Computed values

crystal & case & functional & remark & long-range migration barrier from the deepest site (charge +1) [eV] \\
\hline
H interstitial in amorphous InGaZnO$_{4}$ & S4 (168-atom structural model) & DFT-HSE06 & a learned potential made the glass; the activation energy is too high, to judge by measurements; the highest saddle's energy is only estimated & 1.51 \\